Within PET-MAD-S 1.6 (machine-learned potential), GeHgIn₂Sr (space group I4mm) is found to have a formation energy of -0.4 eV per atom.

Within HSE06, SrMgGa2 (space group R3m) (remark: doubtful: it includes the strain energy of another functional's geometry) is found to have a formation energy of -0.2 eV per atom.

Within SCAN+rVV10, MoS₄V (space group Pm) is found to have a formation energy of -1.0 eV per atom.

HgPb₆Te₇ (space group I4/mmm) was studied in r2SCAN, where its formation energy equals -0.4 eV per atom.

Within optB88-vdW, ordered CdS₀.₄Se₀.₆ (space group R3m) (remark: doubtful: it includes the strain energy of another functional's geometry) is found to have a formation energy of -0.6 eV per atom.

AlGeLa (space group P6₃/mmc) was studied in HSE06, where its formation energy equals -0.8 eV per atom.

As₂Ga₄NSb (space group I4̄) was studied in LDA, where its formation energy equals -0.2 eV per atom.

Within r2SCAN, AlBi₂Ga₂P (space group I4̄m2) is found to have a formation energy of -0.1 eV per atom.

RbAgS (space group P-6m2) was studied in LDA, where its formation energy equals -0.7 eV per atom.

Within LDA, BV₂ (space group I4/mcm) is found to have a formation energy of -0.6 eV per atom.

Within LDA, CGaSc₂Zr (space group P4/mmm) is found to have a formation energy of -0.7 eV per atom.

Au₂CaIn (space group Fm3̄m) was studied in LDA (remark: doubtful: it includes the strain energy of another functional's geometry), where its formation energy equals -0.6 eV per atom.

Within LDA, CMo₂NRu₂ (space group Imm2) (remark: doubtful: it includes the strain energy of another functional's geometry) is found to have a formation energy of 0.0 eV per atom.

Within LDA, Ag₃Na₃Sb₂ (space group R3̄m) (remark: doubtful: it includes the strain energy of another functional's geometry) is found to have a formation energy of -0.2 eV per atom.

AuCuSe₄SnZn (space group I4̄) was studied in HSE06, where its formation energy equals -0.4 eV per atom.

Within PET-OMat-S (machine-learned potential), ordered Hf₂Ge₀.₅Si₀.₅ (space group I422) is found to have a formation energy of -0.7 eV per atom.

Br₅Cs₂OTa (space group I4mm) was studied in LDA, where its formation energy equals -2.1 eV per atom.

Within optPBE-vdW, BaF₆NbTa (space group P312) is found to have a formation energy of -2.9 eV per atom.

Within vdW-DF2, AlO₂Tl (space group P6₃/mmc) is found to have a formation energy of -2.1 eV per atom.

Within PBEsol, Cs2SnH6 (space group P-3m1) is found to have a formation energy of -0.1 eV per atom.

Within GAM, CMgTi₃ (space group Pm3̄m) is found to have a formation energy of -0.1 eV per atom.

Within AM05, K₃LuNb₂O₈ (space group P3̄m1) (remark: doubtful: it includes the strain energy of another functional's geometry) is found to have a formation energy of -2.7 eV per atom.

Nb₂Si₂Ta (space group P4/mbm) was studied in MS2, where its formation energy equals -0.6 eV per atom.

Within SevenNet-l3i5 (machine-learned potential), C₃Ti₄V₂ (space group P31m) is found to have a formation energy of -0.7 eV per atom.

Within N12, N₂Sc₃ (space group R3̄m) is found to have a formation energy of -1.4 eV per atom.

ordered Pd₂Si₀.₂₅Ge₀.₇₅ (space group I4mm) was studied in HSE06, where its formation energy equals -0.7 eV per atom.

ordered BeZn₀.₂₅Cd₀.₇₅Se₂ (space group P1) was studied in PBEsol, where its formation energy equals -0.7 eV per atom.

AgAl₂Ru₃Ti₂ (space group I4̄m2) was studied in r2SCAN, where its formation energy equals -0.6 eV per atom.

TaW3N4 (space group Amm2) was studied in PET-OMAD-S (machine-learned potential), where its formation energy equals -0.6 eV per atom.

BTaTe (space group R3̄m) was studied in r2SCAN+D3(BJ), where its formation energy equals -0.5 eV per atom.

Within PBEsol, ordered Zn₂Al₀.₅Ga₁.₅O₅ (space group Fmm2) is found to have a formation energy of -1.7 eV per atom.

H₆LaRh (space group R3̄m) was studied in PBEsol, where its formation energy equals -0.5 eV per atom.